DFT results

compound  system  method  remark  carbon-hydrogen distance in the activated complex (bond being broken) [Å]  magnitude of the TS imaginary frequency with the slab atoms held fixed [1/cm]  net Bader charge of the adsorbate at the transition state [e]  zero-point energy contribution to the forward activation barrier [eV]
surface reaction (CH$_{3}$)$_{3}$CNH$_{2}$_ads → CH$_{3}$C(CH$_{2}$)(CH$_{3}$)NH$_{2}$_ads + H_ads on Mo(110) with 10.7 × 10¹⁴ cm⁻² of preadsorbed O  A = 1.12 nm²  rev-vdW-DF2  the layer has a lower arrangement that the search missed; the layer rearranges into a higher form than its reference, and a lower one may exist  1.61  878  -0.22  -0.17
reaction Co(tmeda)Cl2* → Co(CH3N(CH3)CH2CHN(CH3)CH3)Cl2* + H* on Si-terminated CoSi2(111) precovered with 6.1 Co per nm²  1.49 nm² cell, tmeda: tetramethylethylenediamine  rev-vdW-DF2  the barrier may be too high, as the path starts above the reactants' lowest state  1.56  656  -0.45  -0.12
dissociation of adsorbed CH$_{2}$CCHCCH into adsorbed CHCCHCCH and H on Ir(100)  -  rev-vdW-DF2  -  1.49  882  -0.69  -0.16
HCOOH(ads) → COOH(ads) + H(ads) on Ru(0001) with 1.3 nm⁻² of preadsorbed hexafluoroacetylacetonate  1.59 nm² cell, hfac: hexafluoroacetylacetonate  rev-vdW-DF2  -  1.40  481  -0.47  -0.17